Computed values

[HSE12s] Ba2Ca3Ag2 (C2/m): density of states within about 0.2 eV of the Fermi energy = 0.763 states/eV per atom